Calculated properties

According to RPBE on r2SCAN+rVV10 geometries, the short-circuited Pt/o-Hf0.5Zr0.5O2/Pt heterostructure (polar Pca2_1 phase, all layers (111)-oriented) (6 cation planes thick, ordered alloy, fcc Pt strained to fit the film, abrupt single-domain model, polarization counted from cubic fluorite, with Si in place of all the outermost cations at its top interface, polarized toward the top interface) (remark: the same calculation in HSE06 missed its lab check; an electrode reconstructed; rough, as the potential in the film isn't linear) has an electron barrier height for polarization directed away from the interface of 1.99 eV, a Schottky barrier for electrons Φ_Bn (P toward the contact) of 1.61 eV, a hole barrier height for polarization directed away from the interface of 2.09 eV and a hole SBH at the interface on the head side of the polarization vector of 2.47 eV.
According to RPBE on r2SCAN+rVV10 geometries, the short-circuited TiN(111)/Pca2_1-Hf0.5Zr0.5O2(001)/TiN(111) heterostructure with each electrode terminated by its Ti plane (8 cation planes thick, ordered alloy, rock-salt TiN strained to fit the film, abrupt single-domain model, polarization counted from cubic fluorite) (remark: the same calculation in HSE06 missed its lab check; the film became distorted at an interface) has a Schottky barrier for electrons Φ_Bn (P toward the contact) of 0.32 eV.